Computed values

Compound; System; Functional; Remark; Result
InGaZnO4 (amorphous, low density, 5.53 g/cm³); "O atom (bonded to 2 In and 1 Ga; 3.83 Å from the defect) at an O vacancy holding one H (charge +1; as H on metal; the missing O was bonded to 4 In; nearest metals In at 2.2 Å, In at 2.3 Å, In at 2.5 Å, In at 2.5 Å and Ga at 3.5 Å)"; LAK on r²SCAN geometries; "such values missed their lab check; a learned potential made the glass"; C_Q(¹⁷O) 6.55 MHz
amorphous In-Zn-O with In:Zn = 1:5; "O atom (bonded to 1 In and 3 Zn; 2.60 Å from the defect) at an O vacancy holding two H (charge +2; as one H on metal and a hydroxyl; the missing O was bonded to 3 In; nearest metals In at 2.1 Å, In at 2.2 Å, In at 2.9 Å, Zn at 3.5 Å and In at 3.6 Å)"; r2SCAN meta-GGA; "such values missed their lab check; a learned potential made the glass; the sign means little, as η is near 1"; "C_Q(¹⁷O) -2.18 MHz; asymmetry parameter η of the electric field gradient tensor 0.99"
a-In–Ga–Zn–O with cation ratio In:Ga:Zn = 1:1:4; O atom (bonded to 4 Zn at 1.94 to 1.97 Å), defect-free, quenched sample 3; HSE06 on r²SCAN geometries; "such values missed their lab check; a learned potential made the glass"; C_Q(¹⁷O) -2.37 MHz
a-In–Ga–Zn–O with cation ratio In:Ga:Zn = 1:1:2; "O atom (bonded to 2 In, 1 Ga and 1 Zn; 3.23 Å from the defect) at interstitial H (charge +1; as a hydroxyl; nearest metals Ga at 2.4 Å, Zn at 2.6 Å, Zn at 2.8 Å, Ga at 2.8 Å and In at 3.0 Å)"; r2SCAN meta-GGA; "such values missed their lab check; a learned potential made the glass"; "C_Q(¹⁷O) 2.15 MHz; asymmetry parameter η of the electric field gradient tensor 0.40"
amorphous In-Zn-O with In:Zn = 1:1; "O atom (bonded to 3 In and 1 Zn; 3.60 Å from the defect) at an O vacancy holding one H (charge -1; as H on metal; the missing O was bonded to 4 In; nearest metals In at 1.9 Å, In at 2.1 Å, In at 2.3 Å, In at 2.6 Å and Zn at 3.1 Å)"; LAK on r²SCAN geometries; "such values missed their lab check; a learned potential made the glass; it may ionize in a larger cell; metals trap two of the electrons, and in HSE06 such forms are almost never as stable as charge +1"; C_Q(¹⁷O) 2.26 MHz
amorphous Ga-Zn-O with Ga:Zn = 2:1; O atom (bonded to 3 Ga at 1.90 to 2.00 Å), defect-free, quenched sample 1; r2SCAN meta-GGA; "such values missed their lab check; a learned potential made the glass"; "C_Q(¹⁷O) 6.79 MHz; asymmetry parameter η of the electric field gradient tensor 0.45"
amorphous In-Ga-Zn oxide (In:Ga:Zn = 1:2:1); O atom (bonded to 1 Ga and 2 Zn at 1.82 to 1.90 Å), defect-free, quenched sample 1; LAK on r²SCAN geometries; "such values missed their lab check; a learned potential made the glass"; C_Q(¹⁷O) 4.79 MHz
a-In–Ga–Zn–O with cation ratio In:Ga:Zn = 4:1:1; "O atom (bonded to 3 In and 1 Ga; 2.90 Å from the defect) at interstitial H (charge -1; as H on metal; nearest metals In at 1.9 Å, In at 2.2 Å, In at 2.5 Å, In at 2.6 Å and Zn at 3.2 Å)"; HSE06 on r²SCAN geometries; "such values missed their lab check; a learned potential made the glass; usually not the lowest form at this charge; includes a lasting rearrangement of the glass"; C_Q(¹⁷O) -3.22 MHz
amorphous In-Zn-O with In:Zn = 5:1; O atom (bonded to 3 In and 1 Zn at 2.04 to 2.13 Å), defect-free, quenched sample 1; r²SCAN with semicore states; "such values missed their lab check; a learned potential made the glass"; C_Q(¹⁷O) -2.98 MHz
amorphous In-Ga-O with In:Ga = 3:1; "O atom (bonded to 2 In and 1 Ga; to 3 In and 1 Ga without the defect; 1.90 Å from the defect) at an O vacancy (charge +2; the missing O was bonded to 2 In and 1 Ga; nearest metals In at 2.5 Å, In at 2.6 Å, Ga at 2.9 Å, Ga at 3.1 Å and In at 3.5 Å)"; r2SCAN meta-GGA; "such values missed their lab check; a learned potential made the glass"; "C_Q(¹⁷O) 3.92 MHz; asymmetry parameter η of the electric field gradient tensor 0.44"
a-In–Ga–Zn–O with cation ratio In:Ga:Zn = 1:3:2; "O atom (bonded to 2 Ga and 1 Zn; 2.58 Å from the defect) at an O vacancy holding two H (charge 0; as two H on metals; the missing O was bonded to 2 In, 1 Ga and 1 Zn; nearest metals In at 1.6 Å, Ga at 1.8 Å, Zn at 2.7 Å, In at 3.3 Å and Ga at 3.8 Å)"; r2SCAN meta-GGA; "such values missed their lab check; a learned potential made the glass; the structure isn't a minimum in HSE06; includes a lasting rearrangement of the glass"; "C_Q(¹⁷O) 4.88 MHz; asymmetry parameter η of the electric field gradient tensor 0.40"
a-In–Ga–Zn–O with cation ratio In:Ga:Zn = 10:1:1; "O atom (bonded to 4 In; 3.45 Å from the defect) at an O vacancy (charge +2; the missing O was bonded to 4 In; nearest metals In at 2.1 Å, In at 2.3 Å, In at 2.7 Å, In at 2.9 Å and In at 3.2 Å)"; r2SCAN meta-GGA; "such values missed their lab check; a learned potential made the glass"; "C_Q(¹⁷O) -2.49 MHz; asymmetry parameter η of the electric field gradient tensor 0.81"
amorphous In-Ga-O with In:Ga = 1:5; O atom (bonded to 4 Ga at 1.87 to 2.15 Å), defect-free, quenched sample 1; LAK on r²SCAN geometries; "such values missed their lab check; a learned potential made the glass"; C_Q(¹⁷O) 3.48 MHz
a-In–Ga–Zn–O with cation ratio In:Ga:Zn = 3:1:2; "O atom (bonded to 1 In and 2 Zn; 3.13 Å from the defect) at interstitial H (charge +1; as a hydroxyl; nearest metals Ga at 2.7 Å, In at 2.8 Å, In at 2.8 Å, In at 2.8 Å and Zn at 2.9 Å)"; r2SCAN meta-GGA; "such values missed their lab check; a learned potential made the glass; includes a lasting rearrangement of the glass"; "C_Q(¹⁷O) 4.77 MHz; asymmetry parameter η of the electric field gradient tensor 0.66"
a-In–Ga–Zn–O with cation ratio In:Ga:Zn = 2:2:1; "O atom (of a hydroxyl; neighbours Ga at 1.82 Å (which has 4 O), In at 2.13 Å (6 O); H at 1.010 Å; 1.01 Å from the defect) at interstitial H (charge +1; as a hydroxyl; nearest metals Ga at 2.3 Å, Ga at 2.3 Å, Zn at 2.4 Å, Zn at 2.5 Å and In at 2.6 Å)"; LAK on r²SCAN geometries; "such values missed their lab check; a learned potential made the glass; includes a lasting rearrangement of the glass"; "C_Q(¹⁷O) 5.02 MHz; asymmetry parameter η of the electric field gradient tensor 0.54"
amorphous Ga-Zn-O with Ga:Zn = 1:1; "O atom (bonded to 2 Ga and 1 Zn; 3.20 Å from the defect) at interstitial H (charge -1; as H on metal; nearest metals Zn at 1.7 Å, Zn at 1.9 Å, Zn at 2.3 Å, Zn at 2.8 Å and Zn at 3.0 Å)"; r2SCAN meta-GGA; "such values missed their lab check; a learned potential made the glass; usually not the lowest form at this charge; includes a lasting rearrangement of the glass; the sign means little, as η is near 1"; "C_Q(¹⁷O) 4.76 MHz; asymmetry parameter η of the electric field gradient tensor 0.90"
amorphous In-Zn oxide (In:Zn = 1:2); O atom (bonded to 1 In and 3 Zn at 1.98 to 2.24 Å), defect-free, quenched sample 2; LAK on r²SCAN geometries; "such values missed their lab check; a learned potential made the glass"; C_Q(¹⁷O) 1.18 MHz
a-In–Ga–Zn–O with cation ratio In:Ga:Zn = 2:3:1; "O atom (bonded to 1 In and 3 Ga; 2.63 Å from the defect) at interstitial H (charge -1; as a hydroxyl; nearest metals Ga at 2.5 Å, In at 2.5 Å, Ga at 2.6 Å, Ga at 3.0 Å and Ga at 3.0 Å)"; LAK on r²SCAN geometries; "such values missed their lab check; a learned potential made the glass; it may ionize in a larger cell; metals trap two of the electrons, and in HSE06 such forms are almost never as stable as charge +1"; C_Q(¹⁷O) 3.41 MHz
a-In–Ga–Zn–O with cation ratio In:Ga:Zn = 5:1:3; O atom (bonded to 2 In, 1 Ga and 1 Zn at 2.05 to 2.13 Å), defect-free, quenched sample 3; r²SCAN with semicore states; "such values missed their lab check; a learned potential made the glass"; C_Q(¹⁷O) 2.72 MHz
amorphous In-Ga-Zn oxide (In:Ga:Zn = 2:1:1); "O atom (bonded to 3 In; 3.23 Å from the defect) at an O vacancy (charge 0; the missing O was bonded to 1 In and 2 Ga; nearest metals In at 1.5 Å, Ga at 1.7 Å, Ga at 2.8 Å, Zn at 3.2 Å and Zn at 3.3 Å)"; HSE06 on r²SCAN geometries; "such values missed their lab check; a learned potential made the glass; the sign means little, as η is near 1"; C_Q(¹⁷O) 4.30 MHz
amorphous In-Zn-O with In:Zn = 1:3; O atom (bonded to 4 Zn at 1.89 to 2.05 Å), defect-free, quenched sample 2; LAK on r²SCAN geometries; "such values missed their lab check; a learned potential made the glass"; C_Q(¹⁷O) 3.15 MHz
a-In–Ga–Zn–O with cation ratio In:Ga:Zn = 3:2:1; "O atom (bonded to 3 In; 3.07 Å from the defect) at interstitial H (charge -1; as a hydroxyl; nearest metals Ga at 2.4 Å, In at 2.8 Å, In at 2.9 Å, In at 3.1 Å and Ga at 3.1 Å)"; r2SCAN meta-GGA; "such values missed their lab check; a learned potential made the glass; metals trap two of the electrons, and in HSE06 such forms are almost never as stable as charge +1; includes a lasting rearrangement of the glass"; "C_Q(¹⁷O) 6.00 MHz; asymmetry parameter η of the electric field gradient tensor 0.29"
amorphous In-Ga-Zn oxide (In:Ga:Zn = 2:1:2); "O atom (bonded to 2 In and 1 Zn; 3.65 Å from the defect) at an O vacancy (charge +2; the missing O was bonded to 1 In, 1 Ga and 1 Zn; nearest metals Zn at 2.3 Å, Ga at 2.7 Å, In at 3.0 Å, In at 3.1 Å and Ga at 3.4 Å)"; LAK on r²SCAN geometries; "such values missed their lab check; a learned potential made the glass"; C_Q(¹⁷O) 3.76 MHz
amorphous Ga-Zn-O with Ga:Zn = 1:5; "O atom (bonded to 1 Ga and 2 Zn; 3.84 Å from the defect) at interstitial H (charge -1; as a hydroxyl; nearest metals Zn at 2.5 Å, Zn at 2.5 Å, Zn at 2.6 Å, Zn at 2.6 Å and Zn at 3.1 Å)"; HSE06 on r²SCAN geometries; "such values missed their lab check; a learned potential made the glass; metals trap two of the electrons, and in HSE06 such forms are almost never as stable as charge +1; includes a lasting rearrangement of the glass"; C_Q(¹⁷O) 6.05 MHz